YRuAl (P-6m2, hexagonal) was studied in GGA-PBEsol, where its elastic modulus C13 equals 66.86 GPa, its elastic modulus C33 equals 120.0 GPa, its elastic modulus C44 equals 37.75 GPa, its polarization-averaged intraband plasma energy equals 4.951 eV, its in-plane Drude plasma frequency equals 5.546 eV and its intraband plasma energy for polarisation parallel to the c axis equals 3.469 eV. La2AgC (R-3m, rhombohedral) was studied in GGA-PBEsol, where its elastic modulus C13 equals 41.58 GPa, its elastic modulus C33 equals 103.2 GPa, its elastic modulus C44 equals 25.00 GPa, its polarization-averaged intraband plasma energy equals 3.171 eV, its in-plane Drude plasma frequency equals 3.719 eV and its intraband plasma energy for polarisation parallel to the c axis equals 1.579 eV. Within r²SCAN, La2PbSnO6 (R-3, rhombohedral) is found to have an elastic modulus C13 of 45.57 GPa, an elastic modulus C33 of 127.7 GPa, an elastic modulus C44 of 35.23 GPa, a Voigt-Reuss-Hill Poisson ratio ν_VRH of 0.311, a polycrystalline longitudinal sound velocity of 4.622 km s⁻¹ and a polycrystalline transverse sound velocity of 2.420 km s⁻¹. LuInGa2N4 (P3m1) was studied in GGA-PBEsol, where its elastic modulus C13 equals 96.91 GPa, its elastic modulus C33 equals 271.5 GPa, its elastic modulus C44 equals 37.11 GPa, its Voigt-Reuss-Hill Poisson ratio ν_VRH equals 0.334, its polycrystalline longitudinal sound velocity equals 5.492 km s⁻¹ and its polycrystalline transverse sound velocity equals 2.745 km s⁻¹. Pb5CdSe3Te3 (P3m1, trigonal) was studied in GGA-PBEsol, where its elastic modulus C13 equals 40.47 GPa, its elastic modulus C33 equals 70.63 GPa, its elastic modulus C44 equals 32.70 GPa, its Voigt-Reuss-Hill Poisson ratio ν_VRH equals 0.313, its polycrystalline longitudinal sound velocity equals 3.116 km s⁻¹ and its polycrystalline transverse sound velocity equals 1.624 km s⁻¹. Cr2In (I4/mmm, tetragonal) was studied in GGA-PBEsol, where its elastic modulus C13 equals 132.0 GPa, its elastic modulus C33 equals 220.7 GPa, its elastic modulus C44 equals 94.01 GPa, its Voigt-Reuss-Hill Poisson ratio ν_VRH equals 0.285, its polycrystalline longitudinal sound velocity equals 5.854 km s⁻¹ and its polycrystalline transverse sound velocity equals 3.212 km s⁻¹. Within GGA-PBEsol, Nb3Cr (P4/mmm, tetragonal) is found to have an elastic modulus C13 of 144.0 GPa, an elastic modulus C33 of 285.1 GPa, an elastic modulus C44 of 22.55 GPa, a Voigt-Reuss-Hill Poisson ratio ν_VRH of 0.416, a polycrystalline longitudinal sound velocity of 5.311 km s⁻¹ and a polycrystalline transverse sound velocity of 2.014 km s⁻¹. YNiRh (P-6m2, hexagonal) was studied in HSE, where its elastic modulus C13 equals 76.23 GPa, its elastic modulus C33 equals 136.9 GPa, its elastic modulus C44 equals 40.79 GPa, its Voigt-Reuss-Hill Poisson ratio ν_VRH equals 0.348, its polycrystalline longitudinal sound velocity equals 4.788 km s⁻¹ and its polycrystalline transverse sound velocity equals 2.314 km s⁻¹. Within GGA-PBEsol, ordered GdCuGe0.5Sn0.5 (P-6m2, hexagonal) is found to have an elastic modulus C13 of 56.16 GPa, an elastic modulus C33 of 89.37 GPa, an elastic modulus C44 of 58.59 GPa, a largest atomic spin magnetic moment of 6.975 Bohr magnetons, a Voigt-Reuss-Hill Poisson ratio ν_VRH of 0.248 and a polycrystalline longitudinal sound velocity of 4.209 km s⁻¹. Within GGA-PBEsol, Lu2SiSe (R-3m, rhombohedral) is found to have an elastic modulus C13 of 52.05 GPa, an elastic modulus C33 of 128.6 GPa, an elastic modulus C44 of 69.20 GPa, a polarization-averaged intraband plasma energy of 2.879 eV, an in-plane Drude plasma frequency of 3.088 eV and an intraband plasma energy for polarisation parallel to the c axis of 2.407 eV. Within GGA-PBEsol, K2CdSiS4 (I-42m, tetragonal) is found to have an elastic modulus C13 of 10.55 GPa, an elastic modulus C33 of 95.93 GPa, an elastic modulus C44 of 8.67 GPa, a Voigt-Reuss-Hill Poisson ratio ν_VRH of 0.290, a polycrystalline longitudinal sound velocity of 3.897 km s⁻¹ and a polycrystalline transverse sound velocity of 2.119 km s⁻¹. Within GGA-PBEsol, Ti2Co3Cu (R-3m, rhombohedral) is found to have an elastic modulus C13 of 122.3 GPa, an elastic modulus C33 of 278.9 GPa, an elastic modulus C44 of 88.13 GPa, a largest atomic spin magnetic moment of 0.527 Bohr magnetons, a Voigt-Reuss-Hill Poisson ratio ν_VRH of 0.295 and a polycrystalline longitudinal sound velocity of 6.393 km s⁻¹. Within GGA-PBEsol, Ba2Au (P-3m1, trigonal) is found to have an elastic modulus C13 of 7.60 GPa, an elastic modulus C33 of 17.21 GPa, an elastic modulus C44 of 4.69 GPa, a polarization-averaged intraband plasma energy of 3.066 eV, an in-plane Drude plasma frequency of 3.052 eV and an intraband plasma energy for polarisation parallel to the c axis of 3.095 eV. ordered Cd0.8Hg0.2Se0.2Te0.8 (I-4m2, tetragonal) was studied in HISS, where its elastic modulus C13 equals 38.73 GPa, its elastic modulus C33 equals 57.93 GPa, its elastic modulus C44 equals 23.05 GPa, its Voigt-Reuss-Hill Poisson ratio ν_VRH equals 0.338, its polycrystalline longitudinal sound velocity equals 3.312 km s⁻¹ and its polycrystalline transverse sound velocity equals 1.639 km s⁻¹. YRuSi (P-6m2, hexagonal) was studied in GGA-PBEsol, where its elastic modulus C13 equals 105.8 GPa, its elastic modulus C33 equals 78.74 GPa, its elastic modulus C44 equals 46.52 GPa, its polarization-averaged intraband plasma energy equals 4.257 eV, its in-plane Drude plasma frequency equals 4.397 eV and its intraband plasma energy for polarisation parallel to the c axis equals 3.961 eV. SrLa2S2H4 (I4/mmm) was studied in GGA-PBEsol, where its elastic modulus C13 equals 39.09 GPa, its elastic modulus C33 equals 87.13 GPa, its elastic modulus C44 equals 43.97 GPa, its Voigt-Reuss-Hill Poisson ratio ν_VRH equals 0.229, its polycrystalline longitudinal sound velocity equals 5.176 km s⁻¹ and its polycrystalline transverse sound velocity equals 3.071 km s⁻¹. Within HISS, YCd2AsO6 (R3, rhombohedral) is found to have an elastic modulus C13 of 123.5 GPa, an elastic modulus C33 of 199.7 GPa, an elastic modulus C44 of 89.80 GPa, a Voigt-Reuss-Hill Poisson ratio ν_VRH of 0.297, a polycrystalline longitudinal sound velocity of 6.534 km s⁻¹ and a polycrystalline transverse sound velocity of 3.509 km s⁻¹. CdTi2C (R3m) was studied in GGA-PBEsol, where its elastic modulus C13 equals 55.63 GPa, its elastic modulus C33 equals 218.0 GPa, its elastic modulus C44 equals 24.36 GPa, its Voigt-Reuss-Hill Poisson ratio ν_VRH equals 0.323, its polycrystalline longitudinal sound velocity equals 5.537 km s⁻¹ and its polycrystalline transverse sound velocity equals 2.834 km s⁻¹. Within GGA-PBEsol, BaCaPdCd (R3m, rhombohedral) is found to have an elastic modulus C13 of 16.38 GPa, an elastic modulus C33 of 28.16 GPa, an elastic modulus C44 of 12.72 GPa, a Voigt-Reuss-Hill Poisson ratio ν_VRH of 0.398, a polycrystalline longitudinal sound velocity of 2.547 km s⁻¹ and a polycrystalline transverse sound velocity of 1.049 km s⁻¹. MgLaAgP2 (P3m1, trigonal) was studied in LDA, where its elastic modulus C13 equals 53.84 GPa, its elastic modulus C33 equals 142.5 GPa, its elastic modulus C44 equals 42.12 GPa, its Voigt-Reuss-Hill Poisson ratio ν_VRH equals 0.268, its polycrystalline longitudinal sound velocity equals 5.286 km s⁻¹ and its polycrystalline transverse sound velocity equals 2.974 km s⁻¹. Within GGA-PBEsol, Al3P2As (I-4m2, tetragonal) is found to have an elastic modulus C13 of 62.21 GPa, an elastic modulus C33 of 120.3 GPa, an elastic modulus C44 of 56.57 GPa, a Voigt-Reuss-Hill Poisson ratio ν_VRH of 0.274, a Vickers hardness (empirical model) of 6.576 GPa and a polycrystalline longitudinal sound velocity of 7.023 km s⁻¹. BaAgSn (P-6m2) was studied in GGA-PBEsol, where its elastic modulus C13 equals 31.59 GPa, its elastic modulus C33 equals 29.24 GPa, its elastic modulus C44 equals 24.50 GPa, its polarization-averaged intraband plasma energy equals 3.570 eV, its in-plane Drude plasma frequency equals 2.778 eV and its intraband plasma energy for polarisation parallel to the c axis equals 4.774 eV. Within GGA-PBEsol, CoNiSn2 (P-3m1, trigonal) is found to have an elastic modulus C13 of 99.82 GPa, an elastic modulus C33 of 216.3 GPa, an elastic modulus C44 of 94.77 GPa, a polarization-averaged intraband plasma energy of 5.975 eV, an in-plane Drude plasma frequency of 6.605 eV and an intraband plasma energy for polarisation parallel to the c axis of 4.453 eV. KLi2Sb (R-3m, rhombohedral) was studied in GGA-PBEsol, where its elastic modulus C13 equals 1.97 GPa, its elastic modulus C33 equals 21.41 GPa, its elastic modulus C44 equals 6.84 GPa, its Voigt-Reuss-Hill Poisson ratio ν_VRH equals 0.181, its polycrystalline longitudinal sound velocity equals 3.679 km s⁻¹ and its polycrystalline transverse sound velocity equals 2.297 km s⁻¹.